Computed values

orthorhombic ordered Ta₀.₆Nb₀.₄N (Amm2, #38), point defect S_N (site 2 of 5), doped with 10% sulfur / r2SCAN / lattice constant a 2.917 Å / lattice constant b 2.979 Å / lattice constant c 25.99 Å / mean distance from the doped site to its 6 nearest neighbours 2.346 Å / change in volume per atom 4.458 %
zinc-blende ZnS (F-43m), (110) surface, 15.1 Å film / PBEsol / theoretical smallest direct gap 2.291 eV [measured: bulk ZnS (cubic, F-43m): band gap 3.68 eV (298 K)]
tetragonal Pb₅SnO₈ (P4₂2₁2, #94) / optB86b-vdW (remark: doubtful: it includes the strain energy of another functional's geometry) / energy of mixing from Pb3O4 and Sn3O4 in the P42/mbc structure -100.6 meV/atom
rhombohedral Al₂CTe (R3m, #160) / PBE / bulk modulus 60 GPa
HfZrO4 (I41/a), N substituting for O, 6.25% N / r2SCAN / net spin moment of the cell 0.999 μB / largest spin moment on one atom 0.558 μB
trigonal Si₂CGe (P3m1, #156), (112̄0) slab, film thickness 3.4 Å / PBEsol / work function 4.53 eV
trigonal ordered InSe₀.₅S₀.₅ (P3̄m1, #164), isolated sheet, 1-layer / PBE+D3(BJ) / cleavage energy 0.30 J/m²
monoclinic Cd₃Mg₂SeTe₄ (Cm, #8) / SevenNet-l3i5 (machine-learned potential) / bulk modulus 35 GPa
cubic ordered AlAs₀.₂₅P₀.₇₅ (P4̄3m, #215) / PBE (remark: doubtful) / mean electronic relative permittivity 8.421 / long-wavelength refractive index (mean over directions) 2.902
Ge2Si (C2/m), (100) surface, 11.9 Å film, hydrogen-capped / PBEsol / ionization potential 4.37 eV
rhombohedral WSiC₂ (R3m, #160), point defect Ga_Si, sublattice concentration 1/7 / PBEsol / substitution energy 1.07 eV
cubic WSBr (F4̄3m, #216), (001) slab, film thickness 10.1 Å / PW91 / electron affinity 3.95 eV
triclinic NbTaY₂O₈ (P1̄, #2) / PBEsol / mean distance from Ta to its 6 nearest neighbours 1.998 Å
trigonal In₃Ni₂ (P3̄m1, #164), point defect Pb_In (11-fold site), sublattice concentration 1/18 / PBEsol / density of states within about 0.4 eV of the Fermi level 0.339 states/eV per atom
Ru2CoNi3Al6 (Cmmm) / r²SCAN+rVV10 / volume 12.1 Å³ per atom
rhombohedral cadmium(II) chloride (R3̄m, #166), isolated sheet, 4 monolayers / PBE+D3(BJ) (remark: doubtful) / hole mass (harmonic mean over directions) 4.756 m_e
In4AsP3 (P-43m) / PET-MAD-S 1.6 (machine-learned potential) / volume 26.4 Å³ per atom
orthorhombic CuSi₂N₃ (Cmc2₁, #36), (110) slab, film thickness 9.5 Å / PBEsol / surface energy 1.60 J/m²
rhombohedral ordered In₀.₅Ga₀.₅Se (R3m, #160), isolated sheet, 4 monolayers / rVV10 (remark: doubtful) / ionization potential 5.22 eV
rhombohedral SnGeSeTe (R3m, #160) / LDA / theoretical widest gap near the Fermi level 0.294 eV / theoretical gap between filled and empty levels 0.294 eV
HfSn2S5Se (Cm), sheet, 2 layers / HSE06@PBE / theoretical smallest direct gap 1.783 eV
tetragonal IrLaP (I4₁md, #109) / PET-OMAD-S (machine-learned potential) / volume 20.2 Å³ per atom
monoclinic hafnium dioxide (P2₁/c, #14), neutral point defect Oᵢ, calculated in a cell of 24 atoms / AM05 / theoretical widest gap near the Fermi level 3.378 eV / theoretical gap between filled and empty levels 3.378 eV [measured: undoped HfO2 (monoclinic, P21/c): band gap 5.8 eV]
tetragonal BST 50/50 (P4mm, #99), point defect N_O (site 4 of 4), doped with 16.7% nitrogen / r2SCAN / theoretical widest gap near the Fermi level 0.924 eV / theoretical gap between filled and empty levels 0.000 eV [measured: Ba0.5Sr0.5TiO3 (alloy, Pm-3m): optical gap 3.2 eV (film, spin-coated at 8000 rpm on Si, annealed at 850 C, Tauc plot from reflectance)]
triclinic Ga₄FeAgSe₈ (P1, #1), point defect Bi_Se (site 2 of 4), sublattice concentration 1/16 / PBE / lattice constant a 5.513 Å / lattice constant b 7.171 Å / lattice constant c 10.66 Å / mean distance from the doped site to its 3 nearest neighbours 2.793 Å / change in volume per atom 2.251 %
WTa, (100) slab, with a thickness of about 11 Å / PBE / theoretical band gap 0.00 eV
Al2AsSb (Cm) / PBE / lattice constant a 7.319 Å / lattice constant b 4.226 Å / lattice constant c 7.334 Å / density 3.891 g/cm³ / mean distance to the nearest neighbour 2.540 Å / mean distance from As to its 4 nearest neighbours 2.537 Å
ZnSiN2 (R3m) / PET-OMAD-S+D3(BJ) (machine-learned potential) / volume 10.3 Å³ per atom
rhombohedral ordered Si₀.₈₇₅Ge₀.₁₂₅ (R3, #146), point defect Sb_Ge, sublattice concentration 1/4 / PBE / density of states within about 0.4 eV of the Fermi level 0.185 states/eV per atom
trigonal ordered AlP₀.₅Sb₀.₅ (P3m1, #156), (112̄0) slab, film thickness 8.2 Å / PBE / theoretical smallest direct gap 1.304 eV
cubic Co₂W (Fd3̄m, #227) / vdW-DF-cx / density of states within about 0.4 eV of the Fermi level 1.577 states/eV per atom / largest spin moment on one atom 0.001 μB
W3MoSe6Te2 (P3m1), As substituting for Te (site 2 of 2), 1 in 8 / PBE+D3(BJ) / lattice constant a 3.328 Å / lattice constant c 25.89 Å / mean distance from the doped site to its 3 nearest neighbours 2.565 Å / change in volume per atom -0.936 %